{"compound": "CaZrGeO5", "space_group": "No. 2", "method": "DFT-r2SCAN", "number of 4d electrons per zirconium atom in filled states": 1.7, "occupied Zr 4d band centre relative to the VBM [eV]": -2.74, "number of 4s electrons per germanium atom in filled states": 0.5, "occupied Ge 4s band centre relative to the VBM [eV]": -6.64, "number of 4p electrons per germanium atom in filled states": 1.0, "occupied Ge 4p band centre relative to the VBM [eV]": -3.83}
{"compound": "C7H18Br2N4OPdS", "space_group": "P-1", "method": "r2SCAN+rVV10", "number of 2p electrons per carbon atom in filled states": 3.0, "occupied C 2p band centre relative to the VBM [eV]": -5.41, "number of 2p electrons per oxygen atom in filled states": 4.9, "occupied O 2p band centre relative to the VBM [eV]": -2.97, "number of 3p electrons per sulfur atom in filled states": 2.7, "occupied S 3p band centre relative to the VBM [eV]": -4.58}
{"compound": "PdGa2Al", "space_group": "No. 63", "method": "DFT-r2SCAN", "number of 4d electrons per palladium atom in filled states": 9.2, "Pd 4d-band center vs. EF (occupied states) [eV]": -4.43, "number of 4s electrons per gallium atom in filled states": 1.1, "Ga 4s-band center vs. EF (occupied states) [eV]": -6.70, "number of 4p electrons per gallium atom in filled states": 2.1, "Ga 4p-band center vs. EF (occupied states) [eV]": -4.04}
{"compound": "La2Cu3Zn2", "space_group": "No. 63", "method": "DFT-r2SCAN", "number of 5d electrons per lanthanum atom in filled states": 2.6, "La 5d-band center vs. EF (occupied states) [eV]": -2.25, "number of 4f electrons per lanthanum atom in filled states": 0.2, "La 4f-band center vs. EF (occupied states) [eV]": -1.65, "number of 3d electrons per copper atom in filled states": 9.7, "Cu 3d-band center vs. EF (occupied states) [eV]": -3.29}
{"compound": "La5Pb3S", "space_group": "No. 193", "method": "DFT-r2SCAN", "number of 6p electrons per lead atom in filled states": 3.0, "Pb 6p-band center vs. EF (occupied states) [eV]": -1.51, "number of 3p electrons per sulfur atom in filled states": 4.5, "S 3p-band center vs. EF (occupied states) [eV]": -4.42}
{"compound": "GdAgO2", "space_group": "No. 194", "method": "DFT-r2SCAN", "number of 2p electrons per oxygen atom in filled states": 4.9, "occupied O 2p band centre relative to the VBM [eV]": -2.33}
{"compound": "Ti2Pd3Cu3", "space_group": "R32", "method": "DFT-r2SCAN", "number of 3d electrons per titanium atom in filled states": 2.9, "Ti 3d-band center vs. EF (occupied states) [eV]": -2.04, "number of 4d electrons per palladium atom in filled states": 9.3, "Pd 4d-band center vs. EF (occupied states) [eV]": -3.41, "number of 3d electrons per copper atom in filled states": 9.7, "Cu 3d-band center vs. EF (occupied states) [eV]": -2.92}
{"compound": "SrAgScTe3", "space_group": "No. 63", "method": "r2SCAN+rVV10", "number of 5p electrons per tellurium atom in filled states": 4.9, "occupied Te 5p band centre relative to the VBM [eV]": -2.68}
{"compound": "ordered Hf0.5Zr0.5NiCuAl", "space_group": "No. 115", "method": "DFT-r2SCAN", "number of 5d electrons per hafnium atom in filled states": 3.4, "Hf 5d-band center vs. EF (occupied states) [eV]": -2.78, "number of 4d electrons per zirconium atom in filled states": 3.3, "Zr 4d-band center vs. EF (occupied states) [eV]": -2.59, "number of 3d electrons per nickel atom in filled states": 8.8, "Ni 3d-band center vs. EF (occupied states) [eV]": -2.00}
{"compound": "Ba2LuO4", "space_group": "No. 139", "method": "DFT-r2SCAN", "number of 2p electrons per oxygen atom in filled states": 5.1, "O 2p-band center vs. EF (occupied states) [eV]": -1.53}
{"compound": "BaMgZn2Si2", "space_group": "No. 164", "method": "DFT-r2SCAN", "number of 5p electrons per barium atom in filled states": 6.0, "Ba 5p-band center vs. EF (occupied states) [eV]": -13.76, "number of 3d electrons per zinc atom in filled states": 10, "Zn 3d-band center vs. EF (occupied states) [eV]": -7.90, "number of 3p electrons per silicon atom in filled states": 4.2, "Si 3p-band center vs. EF (occupied states) [eV]": -2.65}
{"compound": "Ba2NpSnS6", "space_group": "No. 14", "method": "r2SCAN+rVV10", "number of 5p electrons per barium atom in filled states": 6.0, "occupied Ba 5p band centre relative to the VBM [eV]": -12.13, "number of 6d electrons per neptunium atom in filled states": 2.5, "number of 5f electrons per neptunium atom in filled states": 4.0, "occupied Np 5f band centre relative to the VBM [eV]": -0.79, "number of 5s electrons per tin atom in filled states": 1.1}
{"compound": "TiNi3", "space_group": "No. 194", "method": "DFT-r2SCAN", "number of 3d electrons per titanium atom in filled states": 3.0, "Ti 3d-band center vs. EF (occupied states) [eV]": -2.81, "number of 3d electrons per nickel atom in filled states": 8.8, "Ni 3d-band center vs. EF (occupied states) [eV]": -2.33}
{"compound": "HfZr2As2", "space_group": "No. 127", "method": "DFT-r2SCAN", "number of 4p electrons per arsenic atom in filled states": 3.7, "As 4p-band center vs. EF (occupied states) [eV]": -4.46}
{"compound": "AgBiAuTe3", "space_group": "P21/m", "method": "r2SCAN+rVV10", "number of 4d electrons per silver atom in filled states": 9.8, "Ag 4d-band center vs. EF (occupied states) [eV]": -4.32, "number of 6s electrons per bismuth atom in filled states": 1.9, "Bi 6s-band center vs. EF (occupied states) [eV]": -10.88, "number of 6p electrons per bismuth atom in filled states": 2.7, "number of 5d electrons per gold atom in filled states": 9.7}
{"compound": "Hf4C2SbS", "space_group": "No. 187", "method": "DFT-r2SCAN", "number of 5p electrons per antimony atom in filled states": 3.5, "Sb 5p-band center vs. EF (occupied states) [eV]": -3.66, "number of 3p electrons per sulfur atom in filled states": 4.6, "S 3p-band center vs. EF (occupied states) [eV]": -5.52}
{"compound": "Ca(BC4N4)2·3H2O", "space_group": "No. 2", "method": "r2SCAN+rVV10", "number of 2p electrons per nitrogen atom in filled states": 3.5, "occupied N 2p band centre relative to the VBM [eV]": -1.74, "number of 1s electrons per hydrogen atom in filled states": 0.3, "occupied H 1s band centre relative to the VBM [eV]": -5.73}
{"compound": "LiMo2SbO8", "space_group": "No. 15", "method": "DFT-r2SCAN", "number of 2p electrons per oxygen atom in filled states": 4.8, "occupied O 2p band centre relative to the VBM [eV]": -3.24}
{"compound": "Y8CN3S4", "space_group": "No. 166", "method": "DFT-r2SCAN", "number of 3p electrons per sulfur atom in filled states": 4.7, "S 3p-band center vs. EF (occupied states) [eV]": -4.96}
{"compound": "Sc5NiAu4", "space_group": "No. 123", "method": "DFT-r2SCAN", "number of 3d electrons per scandium atom in filled states": 1.9, "Sc 3d-band center vs. EF (occupied states) [eV]": -2.36, "number of 3d electrons per nickel atom in filled states": 8.9, "Ni 3d-band center vs. EF (occupied states) [eV]": -1.94, "number of 5d electrons per gold atom in filled states": 9.6, "Au 5d-band center vs. EF (occupied states) [eV]": -5.25}
{"compound": "NaTlSr2Cl6", "space_group": "R3", "method": "r2SCAN+rVV10", "number of 6s electrons per thallium atom in filled states": 2.0, "occupied Tl 6s band centre relative to the VBM [eV]": -2.82, "number of 6p electrons per thallium atom in filled states": 0.8, "number of 3p electrons per chlorine atom in filled states": 5.7, "occupied Cl 3p band centre relative to the VBM [eV]": -1.65}
{"compound": "Hf2Rh3In", "space_group": "No. 164", "method": "DFT-r2SCAN", "number of 5d electrons per hafnium atom in filled states": 2.8, "Hf 5d-band center vs. EF (occupied states) [eV]": -3.39, "number of 4d electrons per rhodium atom in filled states": 8.3, "Rh 4d-band center vs. EF (occupied states) [eV]": -3.17, "number of 5s electrons per indium atom in filled states": 1.1, "In 5s-band center vs. EF (occupied states) [eV]": -6.98}
{"compound": "LuRuH4", "space_group": "Ama2", "method": "DFT-r2SCAN", "number of 5d electrons per lutetium atom in filled states": 2.0, "Lu 5d-band center vs. EF (occupied states) [eV]": -4.98, "number of 4f electrons per lutetium atom in filled states": 14, "Lu 4f-band center vs. EF (occupied states) [eV]": -5.82, "number of 4d electrons per ruthenium atom in filled states": 7.5, "Ru 4d-band center vs. EF (occupied states) [eV]": -3.33}
{"compound": "C4H10Hg2O6P2", "space_group": "P21/c", "method": "r2SCAN+rVV10", "number of 5d electrons per mercury atom in filled states": 9.9, "occupied Hg 5d band centre relative to the VBM [eV]": -4.69, "number of 1s electrons per hydrogen atom in filled states": 0.7, "occupied H 1s band centre relative to the VBM [eV]": -5.09, "number of 2p electrons per carbon atom in filled states": 3.2, "occupied C 2p band centre relative to the VBM [eV]": -4.24}